compound & space group & method & remark & E_f [eV atom⁻¹] \\
\hline
HgSn₂MgTe₄ & No. 10 & vdW-DF3-opt1 & doubtful: it includes the strain energy of another functional's geometry & -0.4 \\
CdMgSTe & No. 160 & DFT-HSE06 & - & -0.9 \\
Al2BP2As & P3m1 & PET-MAD-S 1.6+D3(BJ) (machine-learned potential) & - & -0.4 \\
BiAgNa₂ & No. 63 & rev-vdW-DF2 & doubtful: it includes the strain energy of another functional's geometry & -0.2 \\
ZrHf2B6 & P6/mmm & DFT (LDA) & doubtful: it includes the strain energy of another functional's geometry & -1.2 \\
W₂TiCN₂ & No. 38 & rMS-RPBEl & doubtful: it includes the strain energy of another functional's geometry & -0.4 \\
Ga₅InP₆ & No. 156 & MACE-MPA-0+D3(BJ) (machine-learned potential) & - & -0.3 \\
InB₄Sb₅ & No. 44 & vdW-DF-cx & doubtful: it includes the strain energy of another functional's geometry & 0.4 \\
Cu₂CaBaP₂ & No. 164 & PET-MAD-S 1.6 (machine-learned potential) & - & -1.0 \\
TaSi₄GeC₄ & No. 8 & r²SCAN+SOC & doubtful: it includes the strain energy of another functional's geometry & 0.1 \\
Al₂In₃N₃Sb₂ & No. 160 & PET-OMat-S (machine-learned potential) & - & -0.1 \\
SrBa₂As₂ & No. 164 & DFT-PBEsol & - & -1.0 \\
Au₄Rh₃Pt₂ & No. 42 & DFT-r2SCAN & - & 0.1 \\
LaEu₄Ba & No. 123 & SevenNet-l3i5 (machine-learned potential) & - & 0.0 \\
Rb₂PoI₆ & No. 87 & DFT-HSE06 & - & -1.0 \\
Cu₇P & No. 225 & PET-MAD-S 1.6 (machine-learned potential) & - & 0.0 \\